According to DFT (r2SCAN), a neutral Ca vacancy defect in GaCa4Sb (P4/mmm) (24-atom cell, chemical potentials of the pure elements) has a formation enthalpy of 1.81 eV.

At the r2SCAN0 level, MnScCsBr6 (P312) shows a calculated max. energy gap near EF of 5.227 eV, a calculated HOMO-LUMO gap of 5.227 eV and a largest atomic spin magnetic moment of 4.611 μB.

At the DFT (r2SCAN) level, the (001) surface plane of CrNaF6 (Fm-3m) (12.2-Å-thick slab) shows a DOS spin polarization near EF of 100 % and a largest atomic spin magnetic moment of 0.996 μB.

According to DFT (LDA), CoPtCu5 (Cm) has a N(E) within ~0.4 eV of EF of 0.559 states/eV per atom, a DOS spin polarization near EF of -37.42 % and a largest atomic spin magnetic moment of 1.438 μB.

According to hybrid DFT (HSE06), the (100) surface plane of TlSe-type GaInTe2 (4.1-Å-thick slab) has a calculated Eg of 0.99 eV.

At the PBEsol+D3(BJ) level, an ultrathin sheet of 3R-indium(II) selenide (1-layer slab) (remark: doubtful: it includes the strain energy of another functional's geometry) shows a ΔEf of -0.33 eV atom⁻¹.

At the DFT (r2SCAN) level, MoTi2CrN4 (P3m1) shows a N(E) within ~0.4 eV of EF of 0.587 states/eV per atom.

According to PBEsol+D3(BJ), Cd2Zn2Te3S (Cm) (remark: doubtful: it includes the strain energy of another functional's geometry) has a ΔEf of -0.28 eV atom⁻¹.

According to SCAN, Lu incorporated on the Pt sublattice in Ag3Pt (Pm-3m) (site fraction 1/8) has a N(E) within ~0.4 eV of EF of 0.314 states/eV per atom.

According to DFT (r2SCAN), the (110) surface plane of RhNbTaTi (P4mm) (6.7-Å-thick slab) has a surface energy of 2.39 J m-2.

At the DFT (r2SCAN) level, a neutral N interstitial in Mg3HfTi2N6 (C2/m) (48-atom cell, from the pure elements) shows a formation enthalpy of 3.73 eV.

At the r2SCAN+D3(BJ)-ATM+SOC level, a neutral Te vacancy defect (next to 1 Cd, 1 Hg and 2 Mg) in HgCd2Mg2Te5 (C2) (30-atom cell, chemical potentials of the pure elements) (remark: doubtful: it includes the strain energy of another functional's geometry) shows a formation enthalpy of 2.55 eV.

At the r2SCAN+SOC level, a neutral Sc-on-Hf antisite (next to 4 Ti and 8 Zr) in TiZr4Hf2Sc (P4/mmm) (32-atom simulation cell) shows a N(E) within ~0.4 eV of EF of 1.394 states/eV per atom.

According to DFT-PBEsol, BaSb2P (C2/m) has a N(E) within ~0.4 eV of EF of 0.158 states/eV per atom.

According to hybrid DFT (HSE06), the (110) surface plane of CrNb4N5 (I4/m) (9.7-Å-thick slab) (remark: doubtful: it includes the strain energy of another functional's geometry) has a surface energy of 2.13 J m-2.

At the DFT (r2SCAN) level, a thin (11-20)-oriented layer of Au3Pt (~7 Å thick ({110} of the parent cubic lattice), outermost Au replaced by Pd) shows a N(E) within ~0.2 eV of EF of 0.900 states/eV per atom.